First-principles data

Formula & System & Theory & Remark & Segregation energy from the ninth atomic layer to the third atomic layer (under a dimer row) (negative if favourable) [eV] & Segregation energy from the ninth atomic layer to the fourth atomic layer (between the dimer rows) (negative if favourable) [eV] \\
\hline
clean Si(001)-(2×1) surface with As as the topmost atomic layer & neutral Te atom on Si's site, in-plane supercell area 2.36 nm² & RPBE//r2SCAN+rVV10 & r2SCAN+rVV10 missed its lab check; includes a rearrangement of the surface & -0.08 & -0.22 \\